Calculated properties

We ran harmonic transition-state theory on r²SCAN+rVV10//rev-vdW-DF2 on the reaction AlH3(N(CH3)3)* → AlH3* + N(CH3)3* on Al/Sc-terminated Al3Sc(111) precovered with 6.9 Cl per nm² (1.16 nm² cell) (remark: the same calculation in rev-vdW-DF2 missed its lab check on clean surfaces' barriers; only an estimate, as no saddle converged; may be too fast, as any rise to the separated fragments isn't counted) and found that its log10(sr) at 300 °C, with sr the reactive sticking coefficient without blocking by the layer is 0.0.

When the reaction Si-N + H2 → Si-H + H-N of one molecule with one Si-N bond in amorphous Hf2Si2O5N2 (at one 1.69 Å bond picked as typical, with the attacked Si bonded to 2 O and 2 N, and the leaving N to 3 Si at angles of 120° and 151° to the bond) is calculated with rev-vdW-DF2 on r²SCAN+rVV10 geometries (remark: not checked against measurements; a learned potential made the glass; the search is unsure in glasses with a metal), the E(pre-reaction complex) − E(empty glass) − E(free molecule) is -0.25 eV.

We ran optB88-vdW//rev-vdW-DF2 on the reaction AlH3(N(CH3)3)* → AlH2(N(CH3)3)* + H* on Al-terminated RuAl(100) precovered with 1.9 chd per nm² (1.61 nm² cell, chd: 1,3-cyclohexadiene) (remark: the same calculation in rev-vdW-DF2 missed its lab check on clean surfaces' barriers; the clean surface's cell may differ in width) and found that its ΔΔE_TS (covered − clean, each vs. gas phase) is -0.37 eV.

When Nb on Hf's site in monoclinic HfO2 in P21/c (charge 0, spin 1/2, about C1 symmetry, nucleus: Hf with 7 O at 2.04 to 2.24 Å, 3.41 Å from the atom with the most spin) is calculated with PBEsol on HSE06 geometries, the net spin within the atom's Voronoi cell is 0.010 electrons.

When gaseous GaCl2(OMe) (name: dichloro(methoxo)gallium) is calculated with G0W0@ωB97X-D3(BJ)//ωB97X-D3(BJ) (remark: not checked against measurements), the ionisation energy of occupied level 2, counted from the highest, degenerate levels grouped is 11.6 eV, the ionisation energy of occupied level 3, counted from the highest, degenerate levels grouped is 12.1 eV, the ionisation energy of occupied level 4, counted from the highest, degenerate levels grouped is 12.5 eV, the ionisation energy of occupied level 5, counted from the highest, degenerate levels grouped is 12.8 eV, the ionisation energy of occupied level 6, counted from the highest, degenerate levels grouped is 13.4 eV and the ionisation energy of occupied level 7, counted from the highest, degenerate levels grouped is 14.9 eV.

We ran DFT-HSE06 on Se-site Te (Te_Se) in γ-InSe (on the 3a site with 3 In neighbours at a mean 2.65 Å, with the pure elements as reservoirs) (remark: not checked against measurements) and found that its E_form (EF at midgap) is 0.52 eV, its most stable charge state with the Fermi level at midgap is 0.00 e and its charge-state 0 formation energy (EF at the VB maximum) is 0.52 eV.

When Al-site Mg adjacent to Al-site Mg (Mg_Al–Mg_Al) in theta-Al₂O₃ in C2/m (charge 0, spin 1, on the Al site with 6 O at a mean 1.93 Å and the Al site with 6 O at a mean 1.93 Å, about Ci symmetry) is calculated with DD-PBE0 on HSE06 geometries, the sum of Al atomic spin populations is -0.02 electrons, the sum of Mg atomic spin populations is -0.01 electrons and the sum of O atomic spin populations is 2.03 electrons.

When an O atom (neighbours In at 2.13 Å (which has 5 O), In at 2.16 Å (5 O), In at 2.20 Å (6 O), In at 2.42 Å (6 O); 3.38 Å from the defect) at an O vacancy holding two H (charge 0; as two H on metals; the missing O was bonded to 2 In and 1 Zn; nearest metals Zn at 2.0 Å, In at 2.2 Å, In at 2.5 Å, Zn at 2.7 Å and In at 3.5 Å) in a-In-Zn-O (cation ratio In:Zn = 5:1) is calculated with DFT-r2SCAN (remark: not checked against measurements; a learned potential made the glass; includes a lasting rearrangement of the glass; with the core hole its sign may differ), the initial-state oxygen 1s core-electron binding energy minus its mean value in the film without defects is -0.02 eV and the change in the atom's initial-state O 1s binding energy on introducing the defect is 0.48 eV.